| crystal | space group | method | elastic Debye temperature θ_D [K] |
|---|---|---|---|
| BaSrHfTiO6 | Pmmm | PBEsol+U | 543.6 |